DFT results

compound; space group; case; functional; result
HfS4Ti; P-3m1; -; r2SCAN+rVV10; "shear modulus (Hill average) 28.71 GPa; Young's modulus (Hill average) 69.60 GPa; elastic constant C11 155.9 GPa; elastic constant C12 31.31 GPa; elastic constant C13 9.13 GPa"
AlGaHg2O4; P2/m; at 7.5 GPa; GGA-PBE; calculated band gap 0.00 eV
aluminium antimonide; -; +3% biaxial strain in the (001) plane; SCAN; lowest optical phonon at the zone centre (negative if imaginary) 305.7 cm⁻¹
Hf2TiNbN4; Pmn21; -; GGA-PBE; longest distance from Ti to its first shell of neighbours 2.255 Å
GePtRuSi; P2_1; -; GGA-PBE; energy of formation -0.39 eV/atom
GaN5Sc4; I4/mmm; -; PET-OMAD-S (machine-learned potential); bulk modulus 195 GPa
As4IKO6; P6/mmm; +0.5% biaxial strain in the (0001) plane; HSE06@PBE; calculated smallest direct gap 3.769 eV
Si3Sn; P-4m2; -1% biaxial strain in the (110) plane; GGA-PBE; lowest optical phonon at the zone centre (negative if imaginary) 94.78 cm⁻¹